Simulation summary

cubic mercury lead selenide HgPb3Se4 (P-43m, No. 215) | r²SCAN | highest zone-centre vibration of the computed cell 151.4 cm⁻¹
NbTiFe (Imma) | MACE-MPA-0 (machine-learned potential) (remark: doubtful: it relaxed to a cell whose proportions differ from the given one's by over 8%) | bulk modulus 170 GPa
monoclinic Ta-W-Cu compound TaWCu2 (Pm, No. 6) | PET-OMat-S (machine-learned potential) | shear modulus (Hill average) 50.39 GPa | Young's modulus (Hill average) 139.4 GPa | Poisson's ratio (Hill average) 0.383 | longitudinal speed of sound in a polycrystal 4.350 km/s | transverse speed of sound in a polycrystal 1.892 km/s | elastic Debye temperature 260.9 K
LuTiSbO6 (P312), on the lattice of LuHfSbO6 | r²SCAN | lowest optical phonon at the zone centre (negative if imaginary) 82.15 cm⁻¹ | mean electronic relative permittivity 4.511 | long-wavelength refractive index (mean over directions) 2.124 | birefringence (extraordinary less ordinary index) -0.279
orthorhombic Ta-W compound TaW (Cmm2, No. 35) | PET-OMat-S (machine-learned potential) | volume 17.1 Å³/atom
trigonal tantalum niobium carbide Ta4Nb2C3 (P3m1, No. 156) | GGA-PBEsol | lowest optical phonon at the zone centre (negative if imaginary) 59.83 cm⁻¹ | resistivity from phonons at 300 K (in the basal plane) 19.94 μΩ cm | resistivity from phonons at 300 K (along c) 17.49 μΩ cm | electron-phonon coupling constant λ 0.181 | electrons' mean free path at 300 K 15.56 nm
InSb-IV (Cmcm, No. 63), -1.2% uniaxial strain along [100] | PET-OMat-S (machine-learned potential) | energy relative to the unstrained cell 1.175 meV/atom | uniaxial stress, positive in tension -1.127 GPa
majindeite (Mg2Mo3O8) | GGA-PBEsol (remark: doubtful: the cells may differ in a second way, such as a distortion that only some of them made, so their differences needn't come from the stated change; without LO-TO splitting) | top optical phonon 843 cm-1
monoclinic Cd4Hg2Se2TeS3 (C2, No. 5), at 2 GPa | r²SCAN | theoretical smallest direct gap 0.668 eV
monoclinic Mg3Zn3S2Se4 (Cm, No. 8) | r²SCAN | lowest optical phonon at the zone centre (negative if imaginary) 54.03 cm⁻¹
rhombohedral Sn5Ge2Si3 (R3m, No. 160) | GFN1-xTB (tight binding) | volume 27.6 Å³/atom
bcc SF6, at 8 GPa | MACE-MPA-0+D3(BJ) (machine-learned potential) (remark: without LO-TO splitting) | top optical phonon 829 cm-1
Sc2S3 (C2/m), -1.5% uniaxial strain along [010] | r²SCAN | static permittivity 18.3
cubic V-Co compound VCo (Pm-3m, No. 221), on the lattice of VRu | HSEsol | theoretical band gap 0.00 eV
orthorhombic TaTiCN (Imm2, No. 44) | GGA-PBEsol | Poisson's ratio (Hill average) 0.259 | longitudinal speed of sound in a polycrystal 7.072 km/s | transverse speed of sound in a polycrystal 4.033 km/s | elastic Debye temperature 609.7 K
KRbNa2Cd2Te4 (C222) | vdW-DF-cx | volume 33.6 Å³/atom
monoclinic In4Sb3P (Cm, No. 8), +2% uniaxial strain along [001] | HISS | theoretical smallest direct gap 0.274 eV | energy relative to the unstrained cell 3.376 meV/atom | uniaxial stress, positive in tension 1.625 GPa
Ti6In2N (Fm-3m) | GGA-PBEsol | lattice constant a 8.269 Å | density 6.236 g/cm³ | mean distance to the nearest neighbour 2.284 Å
cubic Nb-Ir-Cu-Al compound NbIrCuAl (F-43m, No. 216) | optB88-vdW | energy of formation -0.46 eV/atom
cubic Li6PO5F (F-43m, No. 216) | SevenNet-l3i5 (machine-learned potential) (remark: without LO-TO splitting) | top optical phonon 997 cm-1
tetragonal lithium silver aluminum telluride LiAgAl2Te4 (I-4, No. 82) | MGGAC | hole mass (harmonic mean over directions) 0.628 m_e
tetragonal zirconium niobium antimonide ZrNbSb (I4/mmm, No. 139) | r²SCAN | lowest optical phonon at the zone centre (negative if imaginary) 88.92 cm⁻¹
rhombohedral potassium sodium yttrium iodide K2NaYI6 (R3, No. 146) | HSE | theoretical band gap 4.50 eV
hexagonal Pt-Co-Cu compound PtCo2Cu3 (P-6m2, No. 187) | r²SCAN | density 11.35 g/cm³ | mean distance to the nearest neighbour 2.544 Å | lattice constant a 2.582 Å | lattice constant c 12.76 Å | mean distance from the Co site to its 12 nearest neighbours 2.563 Å